{"formula": "MoN", "sg": "Pnma", "case": "H migration by the interstitial mechanism", "xc": "r2SCAN+rVV10 on rescaled r2SCAN geometries", "remark": "not checked against measurements", "diffusion barrier in the (100) plane without zero-point correction [eV]": 0.64, "migration energy E_m within the (100) plane including r2SCAN ZPE [eV]": 0.67}